| Compound | Symmetry | Case | experimental value | Functional | Remark | Result |
|---|---|---|---|---|---|---|
| orthorhombic FeB | Pnma | on the lattice of VB | - | PET-OMat-S (machine-learned potential) | - | wavenumber of the lowest-lying optical phonon at the Brillouin zone centre (negative if imaginary) 139.0 cm-1 |
| cubic VPt3 | Pm-3m | -1% uniaxial strain along [111] | unstrained VPt3 (phase not stated): ordered moment 1 μB (for V, 1.7 K, atomically ordered) | LAK | - | density of states within about 0.2 eV of the Fermi energy 0.820 states/eV per atom; DOS spin polarization near EF 43.75 %; maximum local spin moment 1.729 μ_B; strain energy per atom 1.467 meV/atom; uniaxial tensile stress (negative in compression) -2.933 GPa |
| trigonal InGaAl4As6 | P3m1 | - | - | PBEsol+D3(BJ) | doubtful: it includes the strain energy of another functional's geometry | formation energy per atom -0.3 eV per atom |
| Mo2Ru | I4/mmm | on the lattice of Ta2Ru | - | MS2 | - | density of states within about 0.2 eV of the Fermi energy 1.235 states/eV per atom; Fermi velocity averaged over the Fermi surface 3.995 10⁵ m/s |
| monoclinic MgSb2O6 | C2/m | - | - | GGA-PBEsol | - | electron effective mass m* 0.28 m_e |
| HfSnS3Te | P3m1 | - | - | HSE06+D3(BJ) | - | computed band gap Eg 0.0 eV |
| ZrAs2O6F2 | P-3m1 | at 2 GPa | - | DFT-LDA | doubtful: it relaxed to a cell whose proportions differ from the given one's by over 8% | volume 12 A^3/atom |
| HfRuIrAl | F-43m | +2% uniaxial strain along [111] | - | vdW-DF2 | - | wavenumber of the lowest-lying optical phonon at the Brillouin zone centre (negative if imaginary) 143.9 cm-1 |
| Ta2VCo2Cu | C2/m | - | - | MACE-MPA-0 (machine-learned potential) | - | formation energy per atom -0.1 eV per atom |
| Li6BiSb | P4/mmm | - | - | r²SCAN | - | volume 18 A^3/atom |
| NiAs-type MgTe | - | - | MgTe (zincblende, F-43m): band gap 3.4 eV (direct, low temperature) | HSE | - | computed band gap Eg 1.5 eV |
| rhombohedral ordered Mg0.4Zn0.6O | R3m | - | - | MACE-MPA-0 (machine-learned potential) | - | compression modulus 125 GPa |